ruthenium cobalt nickel silicide RuCoNiSi6 (P3m1), at 20 GPa by PBE → unit-cell parameter a 3.731 Å, c-axis length 9.367 Å, calculated density 5.695 g/cm^3, mean NN distance 2.264 Å, shortest Si–neighbor distance in the first coordination shell 2.215 Å, longest Si bond length in the first coordination shell 2.879 Å
MgSiSb2 (P3m1) by PBEsol (remark: without LO-TO splitting) → ω_max(Γ) 352 1/cm
ordered GaP0.5As0.5 (R3m), R3m order with 12% unlike pairs by HSE06 (remark: doubtful: it includes the strain energy of another functional's geometry) → energy relative to the R3m ordering with 25% unlike pairs 0.048 meV atom⁻¹
yttrium gallium nitride Y3Ga4N7 (C2/m) by PET-OMat-S (machine-learned potential) (remark: without LO-TO splitting) → ω_max(Γ) 669 1/cm
FeCoMnNi intermetallic (Pmmm) by PBEsol → magnetization M 1.04 μB/atom [experiment: FeCoMnNi (fcc, Fm-3m): saturation moment per atom = 0.19 μB (as-cast, not at 0 K)]
titanium hafnium silicide TiHfSi (P63/mmc) by PET-MAD-S 1.6 (machine-learned potential) → lowest optical-branch frequency at the BZ center (negative for an imaginary mode) 117.6 1/cm
anti-Ruddlesden-Popper Ca4Sb2O, +1.6% biaxial strain in the (001) plane by PBEsol → perpendicular strain ε⊥ along the (001) normal -0.932 %
TiMoCo4 intermetallic (F-43m) by PBE → calculated density 8.701 g/cm^3, mean NN distance 2.469 Å, unit-cell parameter a 6.617 Å, mean Mo-site bond distance (CN = 16) 2.775 Å
cobalt lead carbide Co3PbC (Pm-3m) by SevenNet-0 (machine-learned potential) → ΔHf 0.25 eV/atom
yttrium scandium indium nitride YScIn2N4 (R-3m) by r2SCAN → computed energy gap 2.38 eV
gallium aluminum phosphide Ga2AlP3 (P63mc) by GFN1-xTB (tight binding) → energy relative to the P3m1 ordering with 33% unlike pairs -0.686 meV atom⁻¹
tin cadmium zinc oxide SnCd2ZnO4 (P3m1) by PBEsol → ΔHf -1.07 eV/atom
wurtzite BN by r2SCAN → electron effective mass m* 0.41 m0
cobalt gold selenide CoAuSe4 (P21/c), +2% biaxial strain in the (001) plane, other dimensions held by LDA → N(E) within ~0.4 eV of EF 0.577 states/eV per atom
cadmium tin oxide CdSn3O4 (P4mm), at 1 GPa by LDA → V/N 16.2 Å³ per atom
B2 PdIn, -1% uniaxial strain along [110] by PBEsol → V/N 17.0 Å³ per atom